Simulation summary

According to GGA-PBEsol, HfO2 (hafnium dioxide) (space group C2/m, No. 12) has a mean distance from the Hf site to its first shell of neighbours of 2.065 Å.
According to GGA-PBE, Hf2N2O (space group Cc, No. 9) has a mean distance from the Hf site to its first shell of neighbours of 2.168 Å.